Computed values

With PBEsol, we obtain for Al4NbRu5 (P4/m) (+3% shear strain between [110] and [001]) a density of states within about 0.2 eV of the Fermi energy of 0.570 states/eV per atom, an energy relative to the unstrained structure of 4.774 meV atom⁻¹ and a shear stress of 3.718 GPa.
Calculations on tungsten tetraboride (#71) (on the lattice of CrB4) with PBEsol yield a density of states within about 0.2 eV of the Fermi energy of 0.063 states/eV per atom.